First-principles data

rev-vdW-DF2//r2SCAN+rVV10 gives the reaction Ru(chd)(CO)2* + H2 → Ru(chd)(CO)2(H2) (which leaves the surface) on amorphous MoO3 with 4.1 OH per nm² (a model of molybdenum's native oxide), carrying the product of Ru(chd)(CO)3 → Ru(chd)(CO)2* + CO (cell footprint 1.46 nm²) (remark: not checked against measurements; its electronic state is in doubt; one patch of a glass that a learned potential made; the precursor's own reaction is doubtful) a reaction energy before product desorption, relative to the separated reactants of 0.39 eV and a byproduct desorption energy, E_des of 0.82 eV.